{"formula": "TiRu2Ge", "sg": "Fm-3m", "case": "(1 1 0) slab, 4.3 Å thick", "xc": "HSE06 hybrid DFT", "WF [eV]": 4.3}
{"formula": "V3Ru4Zn", "sg": "R-3m", "case": "(11-20) slab, 6.3 Å thick", "xc": "HSE06 hybrid DFT", "WF [eV]": 4.8}
{"formula": "CoNiW2P4", "sg": "P-3m1", "case": "(11-20) slab, 8.2 Å thick", "xc": "HSE06 hybrid DFT", "WF [eV]": 5.0}
{"formula": "CaCu4Zn2", "sg": "I4/mmm", "case": "(1 0 1) slab, 7.8 Å thick", "xc": "HSE06 hybrid DFT", "WF [eV]": 4.2}
{"formula": "Ti3IrO", "sg": "Cmcm", "case": "(1 1 0) slab, 8.6 Å thick", "xc": "HSE06 hybrid DFT", "remark": "doubtful: the cells may differ in a second way, such as a distortion that only some of them made, so their differences needn't come from the stated change", "WF [eV]": 3.0}
{"formula": "Ti3VC2N2", "sg": "Cm", "case": "(010) surface, 7.4 Å film", "xc": "DFT (PBEsol)", "WF [eV]": 3.6}
{"formula": "CoTi2Ge2", "sg": "P4/mbm", "case": "(1 0 0) slab, 9.1 Å thick", "xc": "r²SCAN+rVV10", "WF [eV]": 4.1}
{"formula": "Mg2YPd4Al", "sg": "R-3m", "case": "(10-10) slab, 5.2 Å thick", "xc": "DFT (PBEsol)", "WF [eV]": 3.8}
{"formula": "TiMo8", "sg": "I4/mmm", "case": "(100) surface, 9.4 Å film", "xc": "vdW-DF3-opt1", "WF [eV]": 4.4}
{"formula": "LaPdSn", "sg": "Pnma", "case": "(0 0 1) slab, 11.9 Å thick", "xc": "HSE06 hybrid DFT", "WF [eV]": 3.0}
{"formula": "TiW3", "sg": "Immm", "case": "(010) surface, 4.4 Å film", "xc": "HSE06 hybrid DFT", "WF [eV]": 4.7}
{"formula": "Ca2Zn3In", "sg": "Cm", "case": "(0 1 0) slab, 9.1 Å thick", "xc": "optPBE-vdW", "WF [eV]": 3.8}
{"formula": "Mo2Se3Te", "case": "I_Se (site 2 of 3) in a sheet, substituted fraction x = 1/18", "xc": "MS-PBEl", "remark": "doubtful", "WF [eV]": 4.1}
{"formula": "PdAuIn2", "case": "(110) slab, thickness ~12 Å, Ag replacing the outermost In atoms", "xc": "r2SCAN meta-GGA", "WF [eV]": 4.8}
{"formula": "TiCoAl", "sg": "Cmcm", "case": "(0 0 1) slab, 8.0 Å thick", "xc": "mBEEF", "WF [eV]": 4.3}
{"formula": "Mg4Pt2InAl", "sg": "P-6m2", "case": "(11-20) slab, 4.5 Å thick", "xc": "r2SCAN meta-GGA", "WF [eV]": 3.9}